Mg10PdNi3 [P63/mmc] by PBE => average volume per atom 18.1 Å3/atom